DFT results

At the r2SCAN+rVV10 level, Al3RuSc3Sn2 [P-62m] shows a formation energy of -0.70 eV per atom.

At the PET-OMat-S (machine-learned potential) level, As5B2Ga4Sb [P3m1] shows a formation energy of 0.03 eV per atom.

At the GGA-PBEsol level, Au2Ca4Ge [R-3m] shows a formation energy of -0.65 eV per atom.

At the GGA-PBEsol level, AsIn5P3Sb [P1] shows a formation energy of -0.18 eV per atom.